Calculated properties

Within GGA-PBEsol, double perovskite Sr2AlTaO6 (Fm-3m) (-1.2% uniaxial strain along [001]) (remark: without LO-TO splitting) is found to have a highest optical phonon frequency at Γ of 868 cm⁻¹.
Within HSE, AlZn2Mo (P4/mmm) (applied [100]–[001] shear of +3%) (remark: without LO-TO splitting) is found to have a highest optical phonon frequency at Γ of 336 cm⁻¹.
AuCaSr2 (Amm2) was studied in PET-OMat-S (machine-learned potential) (remark: without LO-TO splitting), where its highest optical phonon frequency at Γ equals 146 cm⁻¹.
Within r²SCAN, BiKSe2 (R3m) (P = 6 GPa) (remark: without LO-TO splitting) is found to have a highest optical phonon frequency at Γ of 188 cm⁻¹.